First-principles data

Calculations on an O atom (bonded to C) of intact adsorbed Co(CO)3(NO) on hydroxylated m-HfO₂(1̄11) with terminal and bridging OH coverages of 2.3 and 2.3 nm⁻² (coverage 0.76 × 10¹⁴ cm⁻²) with r2SCAN on r2SCAN+rVV10 geometries (remark: a bond of the surface opens) yield an O Bader charge (ground state) of -1.14 e, a final-state Bader charge of O, including the core-hole charge of -0.67 e and a screening electrons gained by the adsorbate with the core hole (Bader count, which overstates charge transfer) of 0.19.
With r2SCAN on HSE06 geometries, we obtain for Si on Ga's site next to interstitial N in wurtzite GaN (P63mc) (charge +1, spin 1/2, about Cs symmetry, nucleus: N with 1 N at 1.35 Å and 2 Ga at 1.90 Å, part of the defect and with the most spin) (remark: in a test radical the isotropic part was over 25% off the all-electron value) an isotropic part of the nitrogen-14 hyperfine tensor of 50.3 MHz and a dipolar hyperfine coupling T of ¹⁴N (A∥ = A_iso + 2T) of 35.5 MHz.
With HSE06 ΔSCF, we obtain for an added Cl atom (bonded to 1 Si at 2.03 Å; 2.4 Å into the amorphous SiO2 from the interface) at a Si dangling bond (backed by two O and one Si) with added Cl (charge 0; 1.8 Å into the amorphous SiO2 from the interface) in a stack of SiO2 on Si(110) (remark: atoms' shifts narrowly missed their lab check; one small model of the interface) a Cl 2p3/2 BE (vs. Si VBM, calibrated to one measured peak) of 198.74 eV.
With r2SCAN + T-matrix and Boltzmann transport, we obtain for a strontium dopant on a zinc site in ZnInGaO₄ (R3m) (ordered cell, neutral defect density 1e20 cm⁻³) (remark: this method missed its lab check; the real, disordered material conducts heat much less well) a κ_lat perpendicular to c at 300 K of 17.8 W/(m K) and a lattice contribution to the thermal conductivity in the c direction at 300 K of 11.2 W/(m K).
Calculations on an N atom (in H3N2; bonded to H and N, and to 2 Ag of the surface) of the adsorbed product of the step N2H4 → NHNH2* + H* (N2H4 dissociates at a bond to H) on uncovered (111) face of silver (coverage 0.87 × 10¹⁴ cm⁻²) with r2SCAN+rVV10 (remark: the product may have lower forms) yield a bond length d(N-H) of 1.02 Å, a d(N–N) of 1.45 Å, a shortest N–Ag bond length to the surface of 2.21 Å, a max. N-Ag bond length (adsorbate-substrate) of 2.27 Å and a Δz above the uppermost heavy atom of the adsorbate-free surface of 1.7 Å.
Calculations on the etch step CH3F(g) → CH3 (on 1 Au) + F (on 2 Au) (CH3F breaking its C-F bond) on (111)-oriented gold with a clean surface (A = 1.16 nm² per surface cell) with r2SCAN+rVV10 (remark: a structure isn't fully relaxed) yield a F-C separation at the saddle point (bond broken in the reaction) of 2.02 Å and a lower bound on the imaginary-mode wavenumber of the transition state of 530 cm⁻¹.
Calculations on the band of the symmetric C-H stretch of CH2 bonded to C and O (3 modes per cell) at the reacting site after the step O-H* + Hf(OEt)4 → O-Hf(OEt)3* + EtOH on Q³ α-cristobalite SiO₂(101) surface (4.9 SiOH nm⁻²) (A_cell = 1.6 nm²) with DFT (PBEsol) (remark: not checked against measurements; the product may have lower forms) yield an integrated IR absorption intensity per cell, polarised along the surface normal of 100 km/mol.
With rev-vdW-DF2, we obtain for CH₂CH₂OH on (CH₃)₃CN/Mo(110) at a precoverage of 2.9 (CH₃)₃CN/nm² (lateral cell area: 1.75 nm²) (remark: this method missed its lab check on clean surfaces; the clean surface was searched harder than the layer; the clean surface's cell may differ in width) a change in adsorption energy relative to the clean surface (positive = weaker binding) of 0.60 eV.
Calculations on the band of the rock of CH3 bonded to Si (the highest in wavenumber of 3 such; 3 modes per cell) at the reacting site after the step S-H* + SiMe3(NMe2) → S-SiMe3* + HNMe2 on zincblende ZnS(110) surface with one H₂S adsorbed per surface Zn atom and 1/3 of the molecules dissociated to SH + H (A_cell = 1.2 nm²) with r2SCAN+rVV10 (remark: not checked against measurements; the product may have lower forms) yield an integrated IR absorption intensity per cell, polarised along the surface normal of 85 km/mol.
Calculations on an O atom (bonded to C, and to Si of the surface) of intact adsorbed HCOOH on clean, dimerized Si₀.₅Ge₀.₅(100) with p(2x2) dimer buckling (coverage 0.82 × 10¹⁴ cm⁻²) with r2SCAN ΔSCF on r2SCAN+rVV10 geometries (remark: one random arrangement of the alloy; less sure, as electrons probably drifted into a level that the hole pulls down) yield an O 1s binding energy (referenced to the vacuum level of the adsorbate-free surface, calibrated to one measured line) of 538.72 eV.
With PBEsol on rescaled r2SCAN geometries, we obtain for an isolated 0.35 nm thick (111) slab of AuAl₂ (Fm3̄m) (3 atomic planes, Al termination top and bottom, bulk-truncated d_12(Al–Au) = 0.87 Å, 300 K, I ∥ [12̄1]) (remark: not checked against measurements) a width-normalised ballistic conductance for a chemical potential shift of -0.2 eV of 4.55 G₀/nm, a width-normalised ballistic conductance for a chemical potential shift of -0.1 eV of 4.53 G₀/nm, a width-normalised ballistic conductance for a chemical potential shift of +0.1 eV of 4.32 G₀/nm and a width-normalised ballistic conductance for a chemical potential shift of +0.2 eV of 3.78 G₀/nm.
With PBEsol on HSE06 geometries, we obtain for a magnesium dopant on an aluminum site paired with a silicon dopant on an aluminum site in theta-Al₂O₃ (C2/m) (charge +1, spin 1/2, on the Al site with 4 O at a mean 1.77 Å and the Al site with 6 O at a mean 1.93 Å, about C1 symmetry, nucleus: Al with 4 O at 1.73 to 1.83 Å, 1.83 Å from the atom with the most spin) (remark: HSE06, which gave the structure, may spread the hole too far; the isotropic part lacks core polarization) an isotropic hyperfine parameter a for ²⁷Al of -14.9 MHz and a ²⁷Al dipolar hyperfine coupling b (A_∥ = a_iso + 2b) of 0.56 MHz.
With HSE06 ΔSCF on r2SCAN+rVV10 geometries, we obtain for a Ti atom (in I3Ti; bonded to 3 I, and to Cl of the surface) of reacted TiI4 (split into ClI3Ti (with Cl from the slab, with no bond to the surface) and I (on Si)) on Cl-terminated Si(100)-(2×1) (one Cl per dimer atom) (coverage 0.85 × 10¹⁴ cm⁻²) (remark: its lab check passed, but had no case like this; its calibration, in a metal, may not carry over; other products may be lower; less sure, as electrons probably drifted into a level that the hole pulls down; less sure for a transition metal in a compound) a Ti 2p3/2 binding energy (referenced to the vacuum level of the adsorbate-free surface, calibrated to one measured line) of 462.44 eV.
With LAK on r2SCAN geometries, we obtain for a Zn atom (bonded to 4 O; 2.27 Å from the defect) at an O vacancy holding two H (charge 0; as two H on metals; the missing O was bonded to 2 Ga and 1 Zn; nearest metals Ga at 1.8 Å, Ga at 1.9 Å, Zn at 2.4 Å, Zn at 2.6 Å and Ga at 3.4 Å) in amorphous Ga-Zn oxide (Ga:Zn = 1:1) (remark: such values missed their lab check; a learned potential made the glass; includes a lasting rearrangement of the glass; the sign means little, as η is near 1) a ⁶⁷Zn quadrupole coupling constant (C_Q) of -18.1 MHz.
With RPBE at r2SCAN's lattice, we obtain for a boron dopant on a magnesium site paired with a nitrogen dopant on an oxygen site in rock salt MgO (charge 0, Cs symmetry, local vibrational mode: the highest of 4, shared by the defect's B and N) (remark: its lab check passed, but had no case like this) a ν_harm of 1211 cm⁻¹.
Calculations on a Ga vacancy with added 2 H near the interface of pseudomorphic Al0.25Ga0.75N on GaN(0001) (4.2 Å into the Al0.25Ga0.75N from interface 1, the Ga face, (0001), of GaN against Al0.25Ga0.75N) with r2SCAN meta-GGA (remark: one site in one model; a broken-symmetry spin state; not checked against measurements) yield an E_bind(2 H) referenced to free atoms, positive for binding, q = +1 for both initial and final states of 9.38 eV.
Calculations on a Zn atom (neighbours O at 1.99, 2.08, 2.11 and 2.20 Å; H at 1.62 Å; nearest metal Zn at 3.05 Å; 1.62 Å from the defect) at an O vacancy holding two H (charge 0; as two H on metals; the missing O was bonded to 1 In and 3 Zn; nearest metals Zn at 1.8 Å, In at 1.8 Å, Zn at 2.2 Å, Zn at 2.7 Å and In at 3.2 Å) in non-crystalline In-Zn oxide of metal composition In:Zn = 1:2 with LAK on r2SCAN geometries (remark: such values missed their lab check; a learned potential made the glass) yield a ⁶⁷Zn quadrupole coupling constant (C_Q) of -23.0 MHz and an asymmetry parameter of the nuclear quadrupole interaction of 0.75.
Calculations on the etch step (*N)2(*NH)SiF + HF(g) → (*N)(*NH)SiF2 + *NH (HF breaking the Si-N back bond (to *N)) on NH₂/NH-terminated a-Si₃N₄ (4.3 NH₂ nm⁻², 4.3 NH nm⁻²) (Si site with initial bond lengths Si-F 1.61 Å and Si-N 1.70, 1.78, 1.82 Å, breaking the 1.78 Å bond, 1.16 nm² cell) with HSE06-D3(BJ)//r2SCAN+rVV10 (remark: not checked against measurements; one patch of a glass that a learned potential made; one site of one small amorphous model; the surface is metastable, as it has a lower form) yield a relative energy of the product at the best site found (separated reactants as zero) of -2.11 eV.
Calculations on Cl on C's site next to interstitial F in 4H-SiC (P63mc) (on the hexagonal site of C, net spin 0 μB at charge 0 and 1 μB at charge -1, in a metastable form at charge 0) with HSE06 hybrid DFT yield a mass-weighted atomic displacement between the relaxed 0 and -1 charge states of 1.57 amu^½ Å and a max. atomic displacement, 0/-1 of 0.25 Å.
Calculations on Be-doped SiGe (F-43m, 6.25% of Ge sites substituted, 1.5×10²¹ cm⁻³) (ordered alloy, periodically repeated neutral dopants, lattice constants fixed at the undoped r2SCAN values, no SOC) with r2SCAN meta-GGA (remark: not checked against measurements) yield an E_VBM − E_F (pristine host, rigid bands, equal hole concentration) of 0.673 eV and a DOS at the Fermi level in the rigid-band approximation (undoped host, same hole density) of 7.8e+21 per eV per cm³.
Calculations on the encounter complex in the gas-phase protolytic reaction of Si(CH₃)₄ with HI yielding SiI(CH₃)₃ and CH₄ (multiplicity = 1) with PW6B95-D3(BJ)//ωB97X-D3(BJ) (remark: not checked against measurements) yield a H_rel (298 K, separated reactants as zero) of -3.1 kJ mol⁻¹.
Calculations on the reaction O-Ti(NMe2)3* + H2O → O-Ti(NMe2)2(OH)* + HNMe2 (co-reactant's ligand exchange; following O-H* + Ti(NMe2)4 → O-Ti(NMe2)3* + HNMe2; the grafted Ti is bonded to two O and one OH of the surface) on hydroxylated monoclinic ZrO₂(001), with 7.5 bridging OH per nm² (lateral cell size 1.07 nm²) with rev-vdW-DF2//r2SCAN+rVV10 (remark: not checked against measurements) yield an E_ads before reaction (negative = bound) of -0.79 eV, a reaction energy with reactants and products at infinite separation of -0.57 eV, a reaction energy at the best site found, after byproduct desorption and relative to the separated reactants of -0.85 eV, a reaction energy from isolated reactants to adsorbed products (before desorption) of -1.52 eV and an energy change on desorption of the product molecule (adsorbed → gas) of 0.96 eV.
With DFT (PBEsol), we obtain for the band of the bend of CH bonded to two C, Pt and Ru (the 7th highest in wavenumber of 8 such; 2 modes per cell) at the reacting site after the step Pt(MeCp)Me3 → C9H15Pt* + H* (Pt(MeCp)Me3 dissociates at a C-H bond of the ring's methyl) on uncovered (0001) face of ruthenium (A_cell = 1.0 nm²) (remark: not checked against measurements; the product may have lower forms) an integrated IR absorption intensity per cell, polarised along the surface normal of 2.8 km/mol.
With r2SCAN meta-GGA, we obtain for interstitial nitrogen in cubic diamond (C) (overall spin moment 0 μB when the defect charge is +1, 1 μB when it is 0) (remark: such energies were too low in their lab check) a vertical emission energy for radiative capture of an electron by the defect in charge state +1 of 3.96 eV, a vertical optical transition energy for electron ionization at q = 0 of 4.23 eV, a vertical emission energy for radiative capture of a hole by the defect in charge state 0 of 0.13 eV and a vertical photoionization energy for hole emission from charge state +1 of 0.40 eV.